Calculated properties

| Formula | Space group | System | Theory | Remark | Result |
|---|---|---|---|---|---|
| gaseous SiCl2(OSiMe3) | - | name: dichloro(trimethylsiloxo)silicon | G0W0@ωB97X-D3(BJ)//ωB97X-D3(BJ) | not checked against measurements | binding energy of occupied level 19, counted from the highest, with levels of like energy grouped 22.4 eV; binding energy of occupied level 20, counted from the highest, with levels of like energy grouped 23.3 eV; binding energy of occupied level 21, counted from the highest, with levels of like energy grouped 25.1 eV; binding energy of occupied level 22, counted from the highest, with levels of like energy grouped 25.7 eV; binding energy of occupied level 23, counted from the highest, with levels of like energy grouped 31.0 eV |
| clean (110)-oriented GaAs surface | - | surface As atom (bonded to 3 Ga, and to Si of the adsorbate; 0.4 Å below the adsorbate-free surface's top heavy atom) beside reacted SiH2I2 (split into H2ISi (on As) and I (on Ga)), coverage 0.74 per nm² | HSE06 ΔSCF on r2SCAN+rVV10 geometries | its lab check passed, but had no case like this; its calibration, in a metal, may not carry over; other products may be lower | BE(As 3d5/2) relative to E$_{vac}$ of the surface prior to adsorption (single-line experimental calibration) 46.31 eV |
| low-cristobalite SiO$_2$(101) with surface fluorine at an areal density of 4.9 nm⁻² | - | N atom (bonded to 2 C and Sn; one of 3 alike) of intact adsorbed Sn(NMe2)4, coverage 0.61 per nm² | PBEsol ΔSCF on r2SCAN+rVV10 geometries | not checked against measurements | N 1s binding energy shift with respect to N bound to 2 C and one Sn in gas-phase TDMASn 0.74 eV |
| elementary step Mo(CH$_2$CHCH$_2$)$_4$* + H* ⟶ Mo(CH$_2$CHCH$_2$)$_3$* + CH$_3$CHCH$_2$* on H-precovered Mo(110) at 11.4 H per nm² | - | 1.75 nm² cell | r2SCAN+rVV10//rev-vdW-DF2 | the same calculation in rev-vdW-DF2 missed its lab check on clean surfaces' barriers; the barrier may be too high, as the path starts above the reactants' lowest state; an earlier saddle may be higher | reaction barrier referenced to the separately adsorbed reactants 2.54 eV |
| wurtzite CdS | P63mc | K on Cd's site, with chemical potentials relative to the elements of 0 eV for K and 0 eV for Cd | r2SCAN+rVV10 with HSE06 band edges + a polaron self-interaction correction | not converged with the cell's size; not checked against measurements | formation energy in the 0 charge state with the Fermi level at the valence band maximum 1.17 eV |
| amorphous In-Ga-Zn oxide (In:Ga:Zn = 3:2:1) | - | O atom (bonded to 1 In, 1 Ga and 1 Zn; 2.86 Å from the defect) at an O vacancy (charge +2; the missing O was bonded to 2 In, 1 Ga and 1 Zn; nearest metals In at 2.4 Å, In at 2.5 Å, Ga at 2.6 Å, Zn at 2.9 Å and Zn at 3.0 Å) | r2SCAN | such values missed their lab check; a learned potential made the glass | ¹⁷O quadrupolar coupling constant C_Q 5.07 MHz; EFG asymmetry parameter η 0.43 |
| InGaZnO$_4$ (amorphous) | - | Ga atom (neighbours O at 1.91, 1.93, 2.05, 2.07 and 2.13 Å; H at 1.62 Å; nearest metal In at 2.97 Å; 1.62 Å from the defect) at an O vacancy with one H 3.5 Å away (charge -1; as H on metal; the missing O was bonded to 3 In and 1 Ga; the metals nearest to the vacant site are In at 1.6 Å, In at 1.8 Å, In at 2.2 Å, Zn at 3.5 Å and Ga at 3.6 Å) | HSE06 ΔSCF on r2SCAN geometries | not checked against measurements; a learned potential made the glass; metals trap two of the electrons, and in HSE06 such forms are almost never as stable as charge +1; without the cell's charged background, about 0.2 eV higher per unit of positive charge | gallium 2p core-level binding energy minus its mean value in the film without defects -0.43 eV |
| β-Si3N4(0001) with 6.0 Si-H and 6.0 NH per nm² | - | O atom (in HO2; bonded to H and O; donating an H bond to N) of reacted O2 (turned into HO2 (with H from the slab, on Si)), coverage 0.67 per nm² | HSE06 ΔSCF on r2SCAN+rVV10 geometries | not checked against measurements; other products may be lower; less sure, as electrons probably drifted into a level that the hole pulls down | O 1s XPS peak shift in binding energy, referenced to O with 2 bonded H neighbours in H$_2$O vapour -2.27 eV |
| bare Ti(0001) | - | C atom (in C5H14NSi; bonded to 2 H and N, and to 3 Ti of the surface) of reacted SiMe3(NMe2) (split into C5H14NSi (on Ti) and H (on Ti)), coverage 0.84 per nm² | PBEsol ΔSCF on r2SCAN+rVV10 geometries | its lab check passed, but had no case like this; other products may be lower | C 1s binding energy (referenced to the Fermi level, calibrated to one measured line) 285.16 eV |
| an O vacancy near the interface of amorphous La2O3 on amorphous HfO2 | - | 0.5 Å into the amorphous HfO2 from interface 1, at a site bonded to 2 Hf + 2 La | HSE06 | one site in one model | M$_{tot}$ (spin) for charge state +2 0.00 μB; shortest Hf-Hf distance across the vacancy in charge state +2 3.87 Å |
| one Ne atom on free-standing graphene with a divacancy whose 4 rim atoms are replaced by N | - | at the transition state for passing through | r2SCAN+rVV10 | - | vertical distance from the central plane of the sheet 0.00 Å; in-plane distance from the defect centre 0.00 Å; q$_{Bader}$(Ne) -0.04 e; distance d(Ne–N) from the guest Ne to the sheet's closest N 2.12 Å; in-plane dilation Δr of the opening, as the mean displacement of the closest atoms away from the guest 0.11 Å; largest sheet-atom displacement 0.49 Å |
| alpha-Al$_2$O$_3$ | - | C$_{\mathrm{O}}$ center, net spin 1 μB at charge -1 and 0 μB at charge -2, in a metastable form at charge -1 | r2SCAN | such energies were too low in their lab check | vertical luminescence energy for conduction-band electron capture, initial defect charge -1 2.23 eV; vertical photoionisation energy for electron release from charge state -2 4.98 eV; E$_{em}$^vert (h⁺ capture, initial q = -2) 2.17 eV; E$_{abs}$ for hole photoemission to the valence band from q = -1 (vertical) 4.92 eV |
| amorphous In-Ga-Zn oxide (In:Ga:Zn = 2:1:1) | - | In atom (bonded to 6 O at 2.07 to 2.23 Å) (the lower in coupling of 2 such), defect-free, quenched sample 8 | r2SCAN with semicore states | such values missed their lab check, which had only other elements; a learned potential made the glass | quadrupole coupling constant C_Q of ¹¹⁵In -156 MHz |
| clean, distorted cubic TaN(100) surface | - | surface N atom (bonded to 5 Ta, and to In of the adsorbate; 0.6 Å below the adsorbate-free surface's top heavy atom) beside intact adsorbed InMe3, coverage 0.65 per nm² | r2SCAN+rVV10 | the thin slab distorts; the surface is metastable, as it has a lower form; at best metastable, as a reacted form is lower | min. N-Ta bond distance 2.19 Å; length of the longest nitrogen–tantalum bond 2.38 Å; length of the N-In bond to the adsorbed species 2.27 Å |
| Ir | Fm-3m | solute Mn on the (111) surface, unreconstructed, with the B step (close-packed, with a triangular microfacet), on the vicinal (332) surface with terraces 12.5 Å wide, one Mn per 8.1 Å of step, with Mn as an adatom on the terrace, in an fcc hollow | PBEsol | - | height relative to the unrelaxed terrace 1.88 Å; nearest Mn–Ir separation 2.48 Å |
| W_Si in C54-TiSi$_2$(131) (Si/Ti termination, site depth 0.5 Å) | - | axes a < b < c | rev-vdW-DF2 | - | h_W above the clean-surface top atomic plane -0.54 Å; Δr(W) relative to the lattice site 0.34 Å; W–Si NN distance 2.47 Å; W–Ti NN distance 2.57 Å; q$_{Bader}$(W) -0.16 e; max. host atom displacement 0.25 Å |